PBEsol on HSE06 geometries predicts that substitutional K on the Ga site (KGa) in wurtzite gallium mononitride (charge -1, spin 1/2, about Cs symmetry, nucleus: Ga with 4 N at 1.93 to 1.95 Å, 4.59 Å from the atom with the most spin, mean of 2 alike) has a CQ(⁶⁹Ga) of -3.03 MHz and a ∫(ρ↑ − ρ↓) dV over the atom's Voronoi cell of 0.004 electrons.
r2SCAN on HSE06 geometries predicts that a technetium dopant on a gallium site in monoclinic gallium oxide (charge +2, spin 1, on the Ga site with 6 O at a mean 2.00 Å, about C1 symmetry, nucleus: Ga with 4 O at 1.82 to 1.87 Å, 3.39 Å from the atom with the most spin) has a CQ(⁶⁹Ga) of 20.4 MHz and a ∫(ρ↑ − ρ↓) dV over the atom's Voronoi cell of 0.007 electrons.